Calculated properties

At the r2SCAN level, Sc3URe8 [P3m1] (remark: doubtful: the cell and its end members may not have kept one structure) shows an energy of mixing from URe2 and ScRe2 in the P63/mmc structure of 14.99 meV/atom.